First-principles data

LAK on r2SCAN geometries gives an In atom (with a share of the trapped electrons; neighbours O at 2.18, 2.25, 2.25 and 2.26 Å; nearest metal In at 3.08 Å; 1.91 Å from the defect) at an O vacancy holding one H (charge -1; as H on metal; the missing O was bonded to 3 In; nearest metals In at 1.8 Å, In at 1.9 Å, In at 2.2 Å, In at 3.5 Å and In at 3.5 Å) in amorphous In2O3 (remark: such values missed their lab check, which had only other elements; a learned potential made the glass; it may ionize in a larger cell; metals trap two of the electrons, and in HSE06 such forms are almost never as stable as charge +1; the sign means little, as η is near 1) a ¹¹⁵In NMR quadrupolar coupling parameter C_Q of 216 MHz and an electric field gradient asymmetry parameter of 0.98.
HISS predicts that Mg on the Si site in 4H-SiC (at a cubic (k) Si lattice site, total spin moment 2 μB in the 0 charge state and 1 μB in the -1 charge state) (remark: such values missed their lab check) has a reorganisation energy λ for q = 0, starting at the q = -1 equilibrium geometry of 0.41 eV, a Huang–Rhys factor in charge state 0, starting from the geometry of charge state -1 of 5.7, a ħΩ (charge 0, 0/-1 configuration coordinate) of 64 meV, a reorganisation energy λ for q = -1, starting at the q = 0 equilibrium geometry of 0.45 eV, a Huang–Rhys factor in charge state -1, starting from the geometry of charge state 0 of 6.0 and a ħΩ (charge -1, 0/-1 configuration coordinate) of 69 meV.
r2SCAN gives the complex formed by a C substitutional and a Te substitutional in Si (charge 0, C3v symmetry, local vibrational mode: the only one, 2-fold degenerate) a harmonic wavenumber of 775 cm-1, a harmonic frequency calculated in the 64-atom host supercell with one k-point of 796 cm-1 and a harmonic frequency with ¹³C substituted for ¹²C at the defect C atom of 751 cm-1.
transition-state theory on HSE06-D3(BJ)//r2SCAN+rVV10 predicts that the reaction N-H* + MoO2(acac)2 → N-MoO2(acac)* + Hacac (MoO2(acac)2 = bis(acetylacetonato)dioxomolybdenum) at a full inhibitor layer of acetic acid (bound by AcOH + NH2* → C2H3O2* + NH3; 4.3 per nm²) on amorphous Si3N4 film surface with NH2 and NH site densities of 4.3 and 4.3 nm⁻², respectively (1.16 nm² supercell, gas pressure 10 Pa) (remark: not checked against measurements; an unconfirmed saddle; its edge-sharing tetrahedra may be unusually reactive; one patch of a glass that a learned potential made; the slab has a lower form; with estimated vibrations) has an activation energy for reaction out of the adsorbed state from the Arrhenius equation at 250 °C of 2.15 eV, a log10 of the first-order rate constant for reaction of the adsorbed species, in s⁻¹, at 250 °C of -10.3, a log10(k_rev/s⁻¹) at 250 °C of 1.1 and a log10 of the probability of reaction per gas-surface collision at 250 °C of -19.4.